Calculated properties

1. KAg3Sn4Ge3Si3As12 (R3, No. 146): r2SCAN+rVV10 net magnetization 0.00 Bohr magnetons per atom
2. GdAu3O6 (P63mc, No. 186): r²SCAN (remark: the magnetic order is undecided) net magnetization 0.00 Bohr magnetons per atom
3. SrZnO2 (Cmcm, No. 63): r²SCAN net magnetization 0.00 Bohr magnetons per atom
4. CaY2Te8Se2 (P-4m2): vdW-DF3-opt2 net magnetization 0.00 Bohr magnetons per atom
5. Bi3Cu9Cd3SnS13 (R3, No. 146): HSE06 net magnetization 0.00 Bohr magnetons per atom
6. Sr2Pr3As4Br (P63/mmc, No. 194): r2SCAN+rVV10 (remark: 4f moments left out) net magnetization 0.00 Bohr magnetons per atom
7. HfSb (P213, No. 198): r²SCAN net magnetization 0.00 Bohr magnetons per atom
8. Pb3In3Mo2S4 (P3m1): r²SCAN net magnetization 0.00 Bohr magnetons per atom
9. LaIr3B2 (P6/mmm, No. 191): revTPSS net magnetization 0.00 Bohr magnetons per atom
10. BeAlAsPo (R3m, No. 160): r2SCAN+rVV10 net magnetization 0.00 Bohr magnetons per atom
11. Zr2B2C (R-3m, No. 166): PBEsol net magnetization 0.00 Bohr magnetons per atom
12. ZnGa3ON3 (P3m1, No. 156): r²SCAN net magnetization 0.00 Bohr magnetons per atom